Computed values

Calculations on InGa2N3 (space group P3m1, trigonal) with DFT (PBEsol) yield an atomic volume of 12.7 Å³/atom.